First-principles data

According to MACE-MPA-0 (machine-learned potential), ScOF [R-3m] has a Hill-averaged shear modulus G_H of 71.89 GPa, a Hill-averaged Young's modulus of 184.8 GPa, an elastic constant C11 of 255.4 GPa, an elastic constant C12 of 87.84 GPa, an elastic constant C13 of 115.3 GPa and an elastic constant C33 of 164.4 GPa.
According to PET-MAD-S 1.6 (machine-learned potential), L10 AuCu (+1.6% uniaxial strain along [110]) has an E(ε) − E(0) of 0.488 meV per atom and a uniaxial stress (+ tensile, − compressive) of 0.617 GPa.
At the GGA-PBEsol level, Ga2CS [#115] shows an elastic constant C13 of 76.92 GPa, an elastic constant C33 of 185.4 GPa, an elastic constant C44 of 75.90 GPa, a Poisson's ratio (Hill) of 0.255, a polycrystalline longitudinal elastic wave velocity v_l of 6.438 km s⁻¹ and a transverse acoustic velocity v_T in polycrystalline form of 3.691 km s⁻¹.
According to SevenNet-l3i5 (machine-learned potential), UNi2In [Fm-3m] (+3.6% biaxial strain in the (001) plane) has a lowest ω_opt(Γ) (< 0 if imaginary) of -64.51 cm⁻¹.